Calculated properties

At the DFT (r2SCAN) level, the (010) surface of Fe5Ir (No. 65) (top layer 2 Fe, then FeIr) shows a surface energy γ of 2.57 J/m^2.
According to DFT (r2SCAN), the (0001) surface of TlBe2(BO3)F2 (R32) (ending in half a plane of Tl over F) has a surface energy γ of 0.26 J/m^2.